DFT results

Q: What does PBEsol give for the rutile phase of TiO2 (epitaxial (110) film, misfit strain 0%, I212121 symmetry, a ≤ b in the ideal rutile setting) (remark: the same calculation in PBEsol on the r2SCAN+rVV10 structure missed its lab check; its symmetry isn't settled)?
A: The electronic contribution to the permittivity along a is 7.29, the high-frequency dielectric constant along b is 7.29 and the high-frequency relative permittivity parallel to the c axis is 8.80.

Q: What does PBEsol give for perovskite SrTiO3 with 2 Zr for Ti in 8 formula units (one quasi-random cell, stress-free, space group Cc, pseudocubic axes a ≤ b ≤ c) (remark: the same calculation in PBEsol on the r2SCAN+rVV10 structure missed its lab check)?
A: The electronic contribution to the permittivity along a is 5.64, the high-frequency dielectric constant along b is 5.64 and the high-frequency relative permittivity parallel to the c axis is 5.35.

Task: estimate the LDA result for RbTaO3 perovskite (stress-free, space group Pm-3m, pseudocubic axes a ≤ b ≤ c) (remark: the same calculation in PBEsol on the r2SCAN+rVV10 structure missed its lab check).
Answer: electronic contribution to the permittivity along a 5.75, high-frequency dielectric constant along b 5.75 and high-frequency relative permittivity parallel to the c axis 5.75

Task: estimate the LDA result for Sn-substituted perovskite CaTiO3 (1 Sn on Ti sites per 8 formula units) (stress-free, space group P1, pseudocubic axes a ≤ b ≤ c) (remark: the same calculation in PBEsol on the r2SCAN+rVV10 structure missed its lab check).
Answer: electronic contribution to the permittivity along a 5.93, high-frequency dielectric constant along b 5.97 and high-frequency relative permittivity parallel to the c axis 5.95

Q: What does PBEsol on r2SCAN+rVV10 geometries give for perovskite CaTiO3 with 1 Mg for Ti and 2 La for Ca in 8 formula units (lowest arrangement found, stress-free, space group P1, pseudocubic axes a ≤ b ≤ c) (remark: this method missed its lab check)?
A: The electronic contribution to the permittivity along a is 5.86, the high-frequency dielectric constant along b is 5.79 and the high-frequency relative permittivity parallel to the c axis is 5.79.

Task: estimate the PBEsol on r2SCAN+rVV10 geometries result for SrGeO3 perovskite (stress-free, space group Pm-3m, pseudocubic axes a ≤ b ≤ c) (remark: this method missed its lab check; its symmetry isn't settled).
Answer: electronic contribution to the permittivity along a 4.87, high-frequency dielectric constant along b 4.87 and high-frequency relative permittivity parallel to the c axis 4.87

Q: What does PBEsol on r2SCAN+rVV10 geometries give for Al/F co-doped SrHfO3 perovskite (1 Al replacing Hf and 1 F replacing O per 8 f.u.) (most favorable arrangement found, cell and ions relaxed, space group P1, referred to pseudo-cubic axes a ≤ b ≤ c) (remark: this method missed its lab check)?
A: The electronic contribution to the permittivity along a is 4.31, the high-frequency dielectric constant along b is 4.31 and the high-frequency relative permittivity parallel to the c axis is 4.27.

Q: What does PBEsol give for hafnium-alloyed rutile TiO2 containing 1 Hf in place of Ti per 8 formula units ((110) film at +2% biaxial strain, space group Cm, the ideal rutile cell's axes a ≤ b) (remark: the same calculation in PBEsol on the r2SCAN+rVV10 structure missed its lab check; for one orientation of the dopants)?
A: The electronic contribution to the permittivity along a is 6.38, the high-frequency dielectric constant along b is 6.38 and the high-frequency relative permittivity parallel to the c axis is 7.68.

Q: What does LDA give for Sr2TiO4 (Ruddlesden-Popper) ((001) epilayer, biaxial strain -2%, SG I4/mmm, ideal R-P axes, a ≤ b) (remark: the same calculation in PBEsol on the r2SCAN+rVV10 structure missed its lab check)?
A: The electronic contribution to the permittivity along a is 5.21, the high-frequency dielectric constant along b is 5.21 and the high-frequency relative permittivity parallel to the c axis is 4.81.

Q: What does LDA give for a rutile cell of 8 TiO2 formula units in which 1 B and 1 Ta occupy Ti sites (space group P1, lowest-energy configuration sampled, fully relaxed at zero pressure, a ≤ b in the parent rutile frame) (remark: the same calculation in PBEsol on the r2SCAN+rVV10 structure missed its lab check)?
A: The electronic contribution to the permittivity along a is 6.23, the high-frequency dielectric constant along b is 6.41 and the high-frequency relative permittivity parallel to the c axis is 7.30.

Task: estimate the LDA result for rutile-structured TiO2 with 2 scandium substituted for titanium and 1 missing oxygen atom per 8 formula units (lowest arrangement found, (110) film clamped to the lattice of IrO2, space group Imm2, the ideal rutile cell's axes a ≤ b) (remark: the same calculation in PBEsol on the r2SCAN+rVV10 structure missed its lab check; for one orientation of the dopants).
Answer: electronic contribution to the permittivity along a 5.85, high-frequency dielectric constant along b 5.85 and high-frequency relative permittivity parallel to the c axis 6.43

Task: estimate the PBEsol on r2SCAN+rVV10 geometries result for perovskite SrTiO3 with 1 Ga for Ti and 1 F for O in 4 formula units (lowest arrangement found, stress-free, space group Pm, pseudocubic axes a ≤ b ≤ c) (remark: this method missed its lab check).
Answer: electronic contribution to the permittivity along a 5.47, high-frequency dielectric constant along b 5.41 and high-frequency relative permittivity parallel to the c axis 5.06

Task: estimate the LDA result for Ruddlesden-Popper Ca4Ti3O10 (stress-free, space group P21/c, the ideal Ruddlesden-Popper cell's axes a ≤ b) (remark: the same calculation in PBEsol on the r2SCAN+rVV10 structure missed its lab check; the Ruddlesden-Popper cell can't hold tilts that may lower it).
Answer: electronic contribution to the permittivity along a 5.72, high-frequency dielectric constant along b 5.72 and high-frequency relative permittivity parallel to the c axis 5.52

Q: What does r2SCAN+rVV10 give for perovskite NaTaO3 (stress-free, space group Pnma, pseudocubic axes a ≤ b ≤ c) (remark: not checked against measurements; from finite fields, so perhaps 2-3% low)?
A: The electronic contribution to the permittivity along a is 4.74, the high-frequency dielectric constant along b is 4.74 and the high-frequency relative permittivity parallel to the c axis is 4.71.

Q: What does LDA give for rutile TiO2 with 1 Si for Ti in 8 formula units ((001) film at -2% biaxial strain, space group C2/m, the ideal rutile cell's axes a ≤ b) (remark: the same calculation in PBEsol on the r2SCAN+rVV10 structure missed its lab check)?
A: The electronic contribution to the permittivity along a is 6.99, the high-frequency dielectric constant along b is 6.99 and the high-frequency relative permittivity parallel to the c axis is 8.02.

Q: What does PBEsol on r2SCAN+rVV10 geometries give for Ba-substituted perovskite SrTiO3 (3 Ba on Sr sites per 4 formula units) (lowest arrangement found, (001) film clamped to the lattice of LaNiO3, space group P4mm, pseudocubic axes a ≤ b) (remark: this method missed its lab check; for one orientation of the dopants)?
A: The electronic contribution to the permittivity along a is 5.98, the high-frequency dielectric constant along b is 5.98 and the high-frequency relative permittivity parallel to the c axis is 4.99.